crystal & case & functional & remark & result \\
\hline
180° domain boundary on (213̄0) in wurtzite Al₀.₈₇₀B₀.₁₃₀N & IDB* wall with one kink per 2.5 unit cells, moving by kink propagation, one random alloy configuration with 216 sites & r2SCAN+rVV10 & - & mean bond length dav of Al away from the domain wall 1.881 angstrom; mean bond length dav of B away from the domain wall 1.656 angstrom; mean bond length dav of Al in the domain-wall layer 1.876 angstrom; mean bond length dav of B in the domain-wall layer 1.640 angstrom \\
the 180° domain wall on (11-20) in wurtzite Al0.917Lu0.083N & the armchair inversion boundary, one random arrangement of 240 sites & r2SCAN+rVV10 & - & mean bond length dav of Al away from the domain wall 1.899 angstrom; mean bond length dav of Lu away from the domain wall 2.133 angstrom; mean bond length dav of Al in the domain-wall layer 1.892 angstrom; mean bond length dav of Lu in the domain-wall layer 2.158 angstrom \\
180° domain boundary on (213̄0) in wurtzite Al₀.₇₉₆Sc₀.₂₀₄N & IDB* wall with one kink per 2.5 unit cells, moving by kink propagation, one random alloy configuration with 216 sites & r2SCAN+rVV10 & - & mean bond length dav of Al away from the domain wall 1.903 angstrom; mean bond length dav of Sc away from the domain wall 2.060 angstrom; mean bond length dav of Al in the domain-wall layer 1.900 angstrom; mean bond length dav of Sc in the domain-wall layer 2.059 angstrom \\
Al-doped anatase TiO₂ with 2 Al substituting for Ti and 1 oxygen vacancy per 8 formula units & lowest arrangement found, (101) film at +2% biaxial strain, space group P-1 & r2SCAN+rVV10 & not checked against measurements; for one orientation of the dopants & average Al bond length 1.823 angstrom; length of the shortest bond to any aluminum atom 1.776 angstrom; effective coordination number of Al 4.7; largest aluminum shift from the ideal position 0.31 angstrom; average Ti bond length 1.935 angstrom; length of the shortest bond to any titanium atom 1.787 angstrom \\
180° domain boundary on (101̄0) in wurtzite Al₀.₅₇₄Mg₀.₂₁₃Ti₀.₂₁₃N & zigzag IDB*, single disorder realization, 216 sites & r2SCAN+rVV10 & - & mean bond length dav of Al away from the domain wall 1.900 angstrom; mean bond length dav of Mg away from the domain wall 2.061 angstrom; mean bond length dav of Ti away from the domain wall 1.930 angstrom; mean bond length dav of Al in the domain-wall layer 1.896 angstrom; mean bond length dav of Mg in the domain-wall layer 2.076 angstrom; mean bond length dav of Ti in the domain-wall layer 1.927 angstrom \\
180° domain boundary on (112̄0) in wurtzite Al₀.₅₀₀Sc₀.₅₀₀N & (11-20) armchair IDB, one 240-site random-alloy cell & r2SCAN+rVV10 & - & mean bond length dav of Al away from the domain wall 1.922 angstrom; mean bond length dav of Sc away from the domain wall 2.150 angstrom; mean bond length dav of Al in the domain-wall layer 1.923 angstrom; mean bond length dav of Sc in the domain-wall layer 2.175 angstrom \\
180° domain boundary on (101̄0) in wurtzite Al₀.₉₁₇Mg₀.₀₅₆Ta₀.₀₂₈N & zigzag IDB*, single disorder realization, 216 sites & r2SCAN+rVV10 & - & mean bond length dav of Al away from the domain wall 1.894 angstrom; mean bond length dav of Mg away from the domain wall 2.033 angstrom; mean bond length dav of Ta away from the domain wall 1.941 angstrom; mean bond length dav of Al in the domain-wall layer 1.888 angstrom; mean bond length dav of Mg in the domain-wall layer 2.033 angstrom; mean bond length dav of Ta in the domain-wall layer 1.944 angstrom \\
rutile TiO₂ supercell (16 formula units) containing 1 oxygen vacancy and 2 Al substituting for Ti & lowest arrangement found, (101) film strained 50% of the way to the lattice of SnO2, space group P1 & r2SCAN+rVV10 & not checked against measurements; the rutile cell can't hold a distortion that may lower it; for one orientation of the dopants & average Al bond length 1.916 angstrom; length of the shortest bond to any aluminum atom 1.855 angstrom; effective coordination number of Al 5.9; largest aluminum shift from the ideal position 0.08 angstrom; average Ti bond length 1.941 angstrom; length of the shortest bond to any titanium atom 1.737 angstrom \\
the 180° domain wall on (21-30) in wurtzite Al0.833Sc0.167N & an IDB* with a kink every 2½ cells, whose step moves those kinks, one random arrangement of 216 sites & r2SCAN+rVV10 & - & mean bond length dav of Al away from the domain wall 1.901 angstrom; mean bond length dav of Sc away from the domain wall 2.057 angstrom; mean bond length dav of Al in the domain-wall layer 1.896 angstrom; mean bond length dav of Sc in the domain-wall layer 2.054 angstrom \\
rutile TiO2 with 1 Al for Ti and 1 interstitial H in 8 formula units & lowest arrangement found, (110) film at +2% biaxial strain, space group P1 & r2SCAN+rVV10 & not checked against measurements & average Al bond length 1.935 angstrom; length of the shortest bond to any aluminum atom 1.898 angstrom; effective coordination number of Al 5.9; largest aluminum shift from the ideal position 0.04 angstrom; average Ti bond length 1.951 angstrom; length of the shortest bond to any titanium atom 1.828 angstrom \\
16-formula-unit brookite TiO₂ cell containing 2 Al in place of Ti and 1 vacant O site & most stable configuration found, fully relaxed cell, P1 symmetry & r2SCAN+rVV10 & not checked against measurements; the brookite cell's phonons weren't tested & average Al bond length 1.870 angstrom; effective coordination number of Al 5.4; average Ti bond length 1.931 angstrom; effective coordination number of Ti 5.5 \\
180° domain boundary on (101̄0) in wurtzite AlN & IDB* zigzag inversion domain boundary, -4% biaxial strain perpendicular to the c axis & r2SCAN+rVV10 & - & mean bond length dav of Al away from the domain wall 1.851 angstrom; mean bond length dav of Al in the domain-wall layer 1.840 angstrom; average bond distance around Al in the transition state of domain-wall migration 1.832 angstrom \\
perovskite SrTiO₃:La,Al (1 La_Sr + 1 Al_Ti per 4 f.u.) & lowest-energy config. found, (001) film, ε_biaxial = -3%, SG P2 & r2SCAN+rVV10 & not checked against measurements; for one orientation of the dopants & average Al bond length 1.884 angstrom; length of the shortest bond to any aluminum atom 1.850 angstrom; effective coordination number of Al 5.8; largest aluminum shift from the ideal position 0.00 angstrom; largest oxygen shift from the ideal position 0.40 angstrom \\
180° domain boundary on (112̄0) in wurtzite Al₀.₉₁₇Yb₀.₀₈₃N & (11-20) armchair IDB, one 240-site random-alloy cell & r2SCAN+rVV10 & - & mean bond length dav of Al away from the domain wall 1.899 angstrom; mean bond length dav of Yb away from the domain wall 2.149 angstrom; mean bond length dav of Al in the domain-wall layer 1.893 angstrom; mean bond length dav of Yb in the domain-wall layer 2.173 angstrom \\
Al-doped rutile TiO₂ with 4 Al replacing Ti and 2 O vacancies per 12 formula units & one quasi-random cell, stress-free, space group Pm & r2SCAN+rVV10 & not checked against measurements & average Al bond length 1.851 angstrom; length of the shortest bond to any aluminum atom 1.794 angstrom; effective coordination number of Al 4.9; largest aluminum shift from the ideal position 0.35 angstrom; average Ti bond length 1.930 angstrom; length of the shortest bond to any titanium atom 1.761 angstrom \\
180° domain boundary on (101̄0) in wurtzite Al₀.₇₄₁Mg₀.₁₃₀Ti₀.₁₃₀N & zigzag IDB*, single disorder realization, 216 sites & r2SCAN+rVV10 & - & mean bond length dav of Al away from the domain wall 1.897 angstrom; mean bond length dav of Mg away from the domain wall 2.045 angstrom; mean bond length dav of Ti away from the domain wall 1.928 angstrom; mean bond length dav of Al in the domain-wall layer 1.892 angstrom; mean bond length dav of Mg in the domain-wall layer 2.047 angstrom; mean bond length dav of Ti in the domain-wall layer 1.926 angstrom \\
rutile TiO₂ supercell (8 formula units) containing 1 oxygen vacancy and 2 Al substituting for Ti & lowest arrangement found, (110) film strained 50% of the way to the lattice of MoO2, space group Cm & r2SCAN+rVV10 & not checked against measurements & average Al bond length 1.869 angstrom; length of the shortest bond to any aluminum atom 1.767 angstrom; effective coordination number of Al 5.2; largest aluminum shift from the ideal position 0.27 angstrom; average Ti bond length 1.929 angstrom; length of the shortest bond to any titanium atom 1.738 angstrom \\
180° domain boundary on (314̄0) in wurtzite AlP & IDB*-type boundary kinked every 3½ cells, advancing by displacement of its kinks, biaxially strained by +3% in the plane normal to the polar axis & r2SCAN+rVV10 & - & mean bond length dav of Al away from the domain wall 2.406 angstrom; mean bond length dav of Al in the domain-wall layer 2.402 angstrom; average bond distance around Al in the transition state of domain-wall migration 2.399 angstrom \\
180° domain boundary on (112̄0) in wurtzite Al₀.₈₃₃Mg₀.₀₈₃Zr₀.₀₈₃N & (11-20) armchair IDB, one 240-site random-alloy cell & r2SCAN+rVV10 & - & mean bond length dav of Al away from the domain wall 1.901 angstrom; mean bond length dav of Mg away from the domain wall 2.044 angstrom; mean bond length dav of Zr away from the domain wall 2.055 angstrom; mean bond length dav of Al in the domain-wall layer 1.895 angstrom; mean bond length dav of Mg in the domain-wall layer 2.035 angstrom; mean bond length dav of Zr in the domain-wall layer 2.054 angstrom \\